{"formula": "amorphous InGaZnO4 (cooled at 270 K/ps)", "case": "In atom (bonded to 6 O at 2.10 to 2.26 Å), defect-free, quenched sample 7", "xc": "r2SCAN meta-GGA", "remark": "such values missed their lab check, which had only other elements; a learned potential made the glass", "quadrupole coupling C_Q of ¹¹⁵In [MHz]": 198, "field-gradient asymmetry η": 0.61}